Calculated properties

| formula | symmetry | case | theory | remark | result |
|---|---|---|---|---|---|
| Ti6Cu5Al | P4mm | V_Cu[0] (site 1 of 5), 48-atom cell, from the pure elements | DFT (PBEsol) | - | ΔEf 1.31 eV |
| Pd6Se7Cl | P21/m | middle pair | HISS | doubtful: it includes the strain energy of another functional's geometry | E(pair) − E(isolated defects) -0.709 eV |